Simulation summary

GGA-PBE run on GdInO3 (space group C2/m) finished: mean distance from Gd to its 6 nearest neighbours = 2.357 Å
GGA-PBEsol run on GdAlO3 (space group C2/m) finished: mean distance from Gd to its 6 nearest neighbours = 2.330 Å